DFT results

Formula; Case; Theory; Remark; Result
(001)Si/Si₄O₅N₂ structure; "added Cl atom (bonded to 1 Si at 2.07 Å; 4.3 Å into the amorphous Si4O5N2 from the interface) at a Si dangling bond (backed by two N and one O) with added Cl (charge 0; 4.2 Å into the amorphous Si4O5N2 from the interface) in a stack"; r2SCAN ΔSCF on HSE06 geometries; "atoms' shifts narrowly missed their lab check; one small model of the interface"; Cl 2p3/2 BE (vs. Si VBM, calibrated to one measured peak) 199.17 eV
reaction MoH2Cp2* → MoHCp2* + H* on Si-terminated tetragonal MoSi2(112) precovered with 4.8 CH3 per nm²; simulation cell of 1.65 nm² in the surface plane; r2SCAN+rVV10//rev-vdW-DF2; "the same calculation in rev-vdW-DF2 missed its lab check on clean surfaces' barriers; the surface itself rearranges; the layer rearranges into a higher form than its reference, and a lower one may exist; the clean surface was searched harder than the layer; it binds differently on the clean surface"; ΔE_TS relative to the clean surface (gas-phase reference for both) 1.33 eV